Computed values

We ran r2SCAN on a (100)-oriented surface of tetragonal barium chromate (I4_1/amd) (7.8 Å film) and found that its ionisation energy is 7.13 eV.
When a (11-20)-oriented surface of rhombohedral RaWF6 (R-3m) (11.4 Å film) is calculated with HSE06, the ionisation energy is 4.68 eV.
When a (11-20)-oriented surface of WZ aluminum arsenide (10.0 Å film) is calculated with r2SCAN, the ionisation energy is 5.73 eV. Experimentally, AlAs (F-43m) has an ionisation energy of 6 eV.
We ran WC on a (10-10)-oriented surface of rhombohedral InSbTe2 (R-3m) (7.7 Å film) and found that its ionisation energy is 4.39 eV.
When a (11-20)-oriented surface of monoclinic BeZnS2 (Cm) (7.2 Å film) is calculated with MS1, the ionisation energy is 6.48 eV.
We ran r2SCAN on a (100)-oriented surface of orthorhombic SnGe2 (Imma) (8.4 Å film, hydrogen-capped) and found that its ionisation energy is 4.54 eV.
We ran PBEsol on a (010)-oriented surface of orthorhombic Cd5S3Se2 (Imm2) (10.5 Å film) and found that its ionisation energy is 5.80 eV.
We ran N12 on a (001)-oriented surface of monoclinic SrLa2SnO6 (P2_1/c) (6.0 Å film) and found that its ionisation energy is 5.10 eV.
When a (100)-oriented surface of tetragonal K2NaTiOF5 (I4mm) (8.8 Å film) is calculated with HSE12s, the ionisation energy is 8.38 eV.
We ran mTASK on a (100)-oriented surface of monoclinic Mg2HfO4 (C2/m) (5.3 Å film) and found that its ionisation energy is 6.03 eV.
We ran PBEsol on a (110)-oriented surface of monoclinic strontium metavanadate (C2/m) (13.4 Å film) and found that its ionisation energy is 6.57 eV.
When the (11-20) surface of ilmenite-type ZnSiO3 (R-3) (9.5 Å film) is calculated with HSE06, the ionisation energy is 8.23 eV.